Calculated properties

interface-adjacent O vacancy for o-Hf0.5Zr0.5O2(100) on a-SiO2, depth 1.8 Å into o-Hf0.5Zr0.5O2 measured from interface 2, 1 Hf + 2 Zr coordination by HSE06 (remark: one site in one model; not converged with the cell's size; this method missed its lab check) => transition level above valence band of orthorhombic Hf0.5Zr0.5O2 (+2/+1) 3.79 eV, transition level below conduction band of orthorhombic Hf0.5Zr0.5O2 (+2/+1) 1.78 eV, transition level above valence band of amorphous SiO2 (+2/+1) 4.22 eV, transition level below conduction band of amorphous SiO2 (+2/+1) 3.25 eV